At the r2SCAN meta-GGA level, tetragonal Al2Te5 in I4/m shows a lowest zone-centre optic mode frequency (negative when imaginary) of 72.71 cm-1, a lattice thermal conductivity at 300 K, averaged over x, y and z of 2.808 W m-1 K-1, a κL (⊥ c, 300 K) of 2.325 W m-1 K-1, a lattice thermal conductivity κL along c at 300 K of 3.775 W m-1 K-1 and a κl,avg (300 K, no isotope scattering) of 2.858 W m-1 K-1. According to r2SCAN meta-GGA, MgCdZn2S4 in I-42m (-1.5% uniaxial strain along [110]) has a lowest zone-centre optic mode frequency (negative when imaginary) of 75.67 cm-1, an average high-frequency dielectric constant of 4.980 and a n_avg (long-wavelength limit, mean over directions) of 2.232.